Calculated properties

Compound	Symmetry	Case	Theory	Remark	Result
rhombohedral As1 Mg1 Se3	R$\bar{3}$	-	r2SCAN+rVV10	-	median ħω of optical transitions 4.882 eV
orthorhombic Au4 Pd3	Immm	-	HSE06	-	calculated VBM–CBM gap 0.0 eV
monoclinic S1 Se1 Zr2	Pc	-	mTASK	doubtful: the gap is so narrow that the bands may be inverted	directionally averaged hole effective mass (harmonic mean) 0.123 m₀
tetragonal Ca1 Rh2 Y1	P4/mmm	neutral V$_{Ca}$, supercell size: 32 atoms	HISS	-	electronic density of states near the Fermi level (within about 0.4 eV) 0.315 states/eV per atom
monoclinic In2 Se6 Ti3	C2/m	(010) surface, 16.0 Å thick layer	PBEsol	-	electronic density of states near the Fermi level (within about 0.2 eV) 0.516 states/eV per atom
hexagonal In3 Rh2 Sc3	P$\bar{6}$2m	Sn$_{In}$, site fraction 1/9	HSE06	-	electronic density of states near the Fermi level (within about 0.4 eV) 0.483 states/eV per atom
cubic Co4 Mg1 Y1	F$\bar{4}$3m	-	SevenNet-l3i5 (machine-learned potential)	-	isotropic shear modulus μ (Hill approximation) 35.78 GPa; Hill-averaged Young's modulus 96.61 GPa; C$_{11}$ 141.4 GPa; C$_{12}$ 90.40 GPa; C$_{44}$ 44.88 GPa; highest Gamma-point phonon wavenumber of the calculated cell 268.2 cm⁻¹
Sc2Se	P63/mmc	S substituting for Se, 1 in 8	MACE-MPA-0 (machine-learned potential)	-	substitution energy E$_{sub}$ -0.4 eV
orthorhombic Nb1 Rh2 Ru4 Ta1	Pmm2	Ir$_{Ru}$ (site 4 of 4), site fraction 1/16	PBEsol+DMFT	-	largest long-lived d-shell local moment in the paramagnetic state 0.176 μ_B; instantaneous d-shell moment (maximum over sites) 1.702 μ_B
triclinic Cd4 S4 Se1 Zn1	P1	-	WC	doubtful: it includes the strain energy of another functional's geometry	formation energy from the elements -0.6 eV atom⁻¹
tantalum dihydride (TaH$_{2}$)	-	thin film exposing the (111) face, about 10 Å thick, with oxygen in place of the outermost hydrogen	vdW-DF3-opt2	-	electronic density of states near the Fermi level (within about 0.2 eV) 0.428 states/eV per atom
Fe2HfF8	I-42m	(110) surface, 10.4 Å film	r2SCAN	-	largest local magnetic moment (spin contribution) 3.565 μ_B
hexagonal Al1 B6 Hf2	P6/mmm	(10$\bar{1}$0) surface, 18.5 Å thick layer	HSE06	-	calculated VBM–CBM gap 0.0 eV
monoclinic C1 Ta1 Ti3	C2/m	neutral V$_{Ti}$ (13-fold site), supercell size: 30 atoms	HISS	-	electronic density of states near the Fermi level (within about 0.4 eV) 0.575 states/eV per atom
triclinic Hf3 O12 Sr4 Ti1	P$\bar{1}$	As$_{O}$ (site 5 of 6), site fraction 1/24	r2SCAN	-	total spin moment per cell 1 μ_B; largest local magnetic moment (spin contribution) 0.365 μ_B
AuCoS2	R-3m	Mn substituting for Co, 1 in 7	PBEsol+SOC	doubtful: the moment doesn't fit the electron count, so bands are partly filled on this k-mesh	total spin moment per cell 3.53 μ_B; largest local magnetic moment (spin contribution) 3.155 μ_B; largest magnitude of the atomic orbital moment μ$_{L}$ 0.016 μ_B